Task: estimate the r2SCAN meta-GGA result for the Σ3 (22-1)/(001)[1-10] asymmetric tilt grain boundary in diamond-cubic C (remark: a lower structure may exist).
Answer: nearest-neighbour C–C distance 1.43 Å

Task: estimate the optB88-vdW//rev-vdW-DF2 result for the reaction AlHF* → AlF* + H* on Al-terminated γ-TiAl(110) (remark: the same calculation in rev-vdW-DF2 missed its lab check; no saddle was found on the path).
Answer: E_max(proposed path) − E(adsorbed reactant) 0.24 eV

Task: estimate the r2SCAN-D4//PBE0-D3(BJ) result for the gas-phase reaction AlEt3(NH2Me) → AlEt3 + MeNH2 (remark: this method missed its lab check).
Answer: BDE at 298 K 115.5 kJ/mol

Q: What does PBEsol on rescaled r2SCAN geometries give for an isolated [110] wire in vacuum, 1 nm in diameter, of CoSi in P2_13, cubic (46 atoms per repeat, as Co23Si23) (remark: another spin state competes)?
A: The density of states at the Fermi level is 0.740 states/(eV atom).

Q: What does LAK on r2SCAN geometries give for a Ga atom (bonded to 4 O; 3.49 Å from the defect) at an O vacancy (charge 0; the missing O was bonded to 3 Ga; nearest metals Ga at 1.4 Å, Ga at 1.6 Å, Ga at 3.3 Å, Zn at 3.3 Å and Zn at 3.3 Å) in a-In–Ga–Zn–O with cation ratio In:Ga:Zn = 1:3:2 (remark: such values missed their lab check; a learned potential made the glass)?
A: The ⁷¹Ga NMR quadrupolar coupling parameter C_Q is -12.3 MHz.

Task: estimate the PBEsol ΔSCF on r2SCAN+rVV10 geometries result for a Sn atom (in C6H18N3Sn; bonded to 3 N, and to Ge of the surface) of reacted Sn(NMe2)4 (split into C6H18N3Sn (on Ge) and C2H6N (on Si)) on H/Si0.5Ge0.5(100)-(2×1) with two H per dimer, one on each atom (coverage 0.82 per nm²) (remark: not checked against measurements; one random arrangement of the alloy; other products may be lower).
Answer: core-level Sn 3d5/2 binding-energy shift (relative to Sn bonded to 4 N in gaseous Sn(NMe2)4) -1.15 eV

Q: What does r2SCAN+rVV10 give for AlMe3 adsorbed on Ge(111) with one H on each top Ge atom (coverage 0.80 per nm², intact)?
A: The adsorbate net charge from Bader analysis is 0.00 e and the vacuum level shift upon adsorption is 0.31 eV.

Q: What does transition-state theory on r2SCAN+rVV10 give for the reaction Hf-O + H2 → Hf-H + H-O of one molecule with one Hf-O bond in a-HfO2 (at one 2.17 Å bond picked as typical, with the attacked Hf bonded to 7 O, and the leaving O to 4 Hf at angles of 101°, 106° and 130° to the bond) (remark: not checked against measurements; a learned potential made the glass; may be several orders of magnitude too high; the search is unsure in glasses with a metal; rough, as the saddle's unstable mode wasn't resolved; the attacked bond doesn't fully break; no tunnelling or back reaction)?
A: The log10 rate coefficient (s⁻¹, molecule already at the bond, 25 °C) is -18.6 and the lg r at 25 °C (reaction frequency r per bond in s⁻¹, gas uptake equilibrated at 1 bar) is -32.6.

Q: What does B2GP-PLYP-D3(BJ)//ωB97X-D3(BJ) give for dissociative electron capture by gaseous ZrOCl2 to give ZrCl2 + O⁻ (remark: not checked against measurements)?
A: The thermodynamic threshold energy at 0 K is 6.32 eV.

Q: What does r2SCAN meta-GGA give for a N–vacancy defect pair (N_C–V_C) in 4H-SiC (4H polytype, charge -1, Cs symmetry, atom: the defect's N, with 3 Si as neighbours)?
A: The highest local vibrational mode (LVM) frequency with only this atom allowed to move is 718 cm-1, the single-atom vibrational frequency along the axis of intermediate stiffness with all other atoms frozen is 711 cm-1 and the ν̃_E (softest axis, all other atoms fixed) is 454 cm-1.

Q: What does ωB97M-V//ωB97X-D3(BJ) give for gaseous Rh(CO)(NO) (name: carbonyl(nitrosyl)rhodium) (remark: not checked against measurements)?
A: The VEA is 0.74 eV.

Task: estimate the HSE06 on r2SCAN geometries result for an O atom (bonded to 1 In, 1 Ga and 1 Zn; 2.76 Å from the defect) at an O vacancy holding one H (charge +1; as H on metal; the missing O was bonded to 1 In, 1 Ga and 1 Zn; nearest metals Ga at 1.6 Å, Zn at 2.1 Å, In at 2.5 Å, Zn at 3.0 Å and In at 3.6 Å) in underdense amorphous InGaZnO4 of density 5.24 g/cm³ (remark: such values missed their lab check; a learned potential made the glass).
Answer: ¹⁷O quadrupole coupling C_Q (eQV_zz/h) 5.44 MHz

Task: estimate the RPBE on rescaled rev-vdW-DF2 geometries result for surface-bound atomic hydrogen on platinum (111) (2.1 H atoms/nm², most stable site) (remark: the same calculation in rev-vdW-DF2 missed its lab check on pure metals).
Answer: E_ads(H) vs. ½ H2(g) (exothermic if < 0) -0.36 eV

Q: What does r2SCAN meta-GGA give for an O atom (bonded to 3 In and 1 Zn; 3.61 Å from the defect) at interstitial H (charge +1; as a hydroxyl; nearest metals Zn at 2.4 Å, In at 2.5 Å, In at 2.6 Å, In at 2.7 Å and In at 2.7 Å) in a-In–Ga–Zn–O with cation ratio In:Ga:Zn = 4:1:1 (remark: not checked against measurements; a learned potential made the glass; without the cell's charged background, about 0.2 eV higher per unit of positive charge; with the core hole its sign may differ)?
A: The O 1s binding energy shift without final-state effects, relative to the O average in the defect-free film is 0.36 eV and the change in the atom's initial-state O 1s binding energy on introducing the defect is -0.07 eV.

Q: What does optB88-vdW//r2SCAN+rVV10 give for tricarbonyl(2,3-dimethylbutadiene)ruthenium adsorbed on amorphous WO3 with 4.1 OH per nm² (a model of tungsten's native oxide) (1.46 nm² cell) (remark: not checked against measurements; one patch of a glass that a learned potential made)?
A: The molecular adsorption energy (negative if bound) is -1.00 eV.

Task: estimate the ωB97M-V//r2SCAN+rVV10 result for the reaction N-H* + HfCl4 → N-HfCl3* + HCl at a full inhibitor layer of benzenethiol (bound by PhSH + NH2* → C6H5S* + NH3; 3.4 per nm²), less one molecule per cell, on amorphous Si3N4 with 4.3 NH2 and 4.3 NH per nm² (1.16 nm² cell) (remark: not checked against measurements; its edge-sharing tetrahedra may be unusually reactive; one patch of a glass that a learned potential made; the slab has a lower form).
Answer: ETS − E(separated reactants) 0.01 eV, surface reaction barrier starting from the adsorbed state 1.51 eV, increase in TS energy caused by the inhibitor, relative to the uninhibited surface, each at its best site 1.34 eV, adsorbed-product state energy with respect to the isolated reactants -0.52 eV and E(separated products) − E(separated reactants) -0.07 eV

Q: What does RPBE give for a Cr substitutional in hexagonal close-packed Ru?
A: The local moment of the impurity atom is 0.0 μ_B and the defect-induced magnetic moment change ΔM is 0.0 μ_B.

Q: What does transition-state theory on optB88-vdW//r2SCAN+rVV10 (no better than guessing on published processes) give for the initial uptake of HfCl4 after the inhibitor (dimethylamino)trimethylsilane (100 Pa; a layer with a one-molecule gap in each cell wherever it stays) on clean (111) surface of platinum in comparison with amorphous SiO2 bearing 4.1 OH per square nanometer (precursor at 10 Pa) (remark: r2SCAN+rVV10 missed its lab check on sticking probabilities; first steps on ideal surfaces, not a film's selectivity; one patch of a glass that a learned potential made; the slab has a lower form; this approach missed its lab check on selectivity; uptake on Pt(111) may be too high; uptake on SiO2 may be too high)?
A: The log10[uptake rate on Pt(111) / uptake rate on SiO2] at 150 °C is 0.4 and the log10[uptake rate on Pt(111) / uptake rate on SiO2] at 250 °C is 1.0.

Task: estimate the B2GP-PLYP-D3(BJ)//ωB97X-D3(BJ) result for the electron-induced dipolar dissociation of gaseous POCl into Cl⁻ and PO⁺ (remark: not checked against measurements).
Answer: thermodynamic threshold energy at 0 K 8.53 eV

Q: What does scalar-relativistic r2SCAN give for an isolated system of one neutral potassium atom and one neutral selenium atom (lowest electronic state found, relative to the separate atoms) (remark: not checked against measurements)?
A: The E_int at R = 1.1 Å is 78.70 eV, the E_int at R = 1.2 Å is 51.81 eV, the E_int at R = 1.3 Å is 34.46 eV, the E_int at R = 1.4 Å is 23.32 eV, the E_int at R = 1.5 Å is 16.01 eV and the E_int at R = 1.6 Å is 10.83 eV.

Q: What does harmonic transition-state theory on rev-vdW-DF2 give for the reaction CCCHCHO* + O* → CCCHCO* + OH* on Cu(111) (remark: this method missed its lab check on barriers)?
A: The log10 of the forward reaction rate per site in s⁻¹ at unit coverages and 200 °C is -0.6, the log10 of the forward reaction rate per site in s⁻¹ at unit coverages and 300 °C is 1.7, the log10 of the forward reaction rate per site in s⁻¹ at unit coverages and 400 °C is 3.4 and the log₁₀(k_−1/s⁻¹), reverse step, per site with θ = 1 for each reacting adsorbate, T = 300 °C is 3.3.

Task: estimate the DFT (PBEsol) result for Ba2TiO4 in the Ruddlesden-Popper structure (stress-free, space group Cmcm, the ideal Ruddlesden-Popper cell's axes a ≤ b) (remark: the same calculation in r2SCAN+rVV10 missed its lab check; functionals give different space groups).
Answer: soft-mode wavenumber along a 97 cm-1, frequency of the soft mode polarized along b 97 cm-1, polar soft-mode frequency ωSM along c 183 cm-1, a-axis soft-mode contribution normalized to the a-axis ionic dielectric constant 0.62, b-axis soft-mode contribution normalized to the b-axis ionic dielectric constant 0.62 and proportion of the ionic dielectric response along c arising from the soft phonon 0.51

Task: estimate the r2SCAN meta-GGA result for NiAl in Pm-3m (under a constant hydrostatic tension of 2 GPa, in tension along [111], other stresses relaxed, stress and strain counted from the hydrostatic state).
Answer: strain enthalpy at 1% tensile strain 1.1 meV/atom, strain enthalpy at 2.5% tensile strain 6.5 meV/atom, strain enthalpy at 5% tensile strain 24.1 meV/atom, strain enthalpy at 7.5% tensile strain 50.2 meV/atom and strain enthalpy at 10% tensile strain 82.5 meV/atom

Q: What does r2SCAN meta-GGA give for the N_O defect in amorphous Ga2O3 (at an O site originally bonded to Ga at 1.86 Å, Ga at 1.89 Å, Ga at 1.96 Å) (remark: a learned potential made the glass; not checked against measurements, and a related check on crystals missed; one site in one model)?
A: The incorporation energy of ½N2 into the O vacancy (initial charge 0, final charge -1, Fermi energy at the CBM, negative if exothermic) is -1.18 eV and the incorporation energy of ½N2 into the O vacancy (initial charge +2, final charge -1, Fermi energy at the CBM, negative if exothermic) is -1.88 eV.